PW91 predicts that a (111) slab of Cd in #225 (film thickness 7.6 Å) (remark: doubtful: the k-mesh, or the interpolation on it, may be too coarse) has an electronic density of states near the Fermi level (within about 0.2 eV) of 0.309 states/eV per atom.